First-principles data

crystal	space group	theory	spin splitting ΔE_VB [meV]	valence-band spin-splitting constant [eV Å]	SOC-induced conduction-band spin splitting [meV]	CB spin-splitting coefficient α [eV Å]
NaCaScBr6	P-31c, #163	r2SCAN + SOC	0.00	0.00	0.00	0.00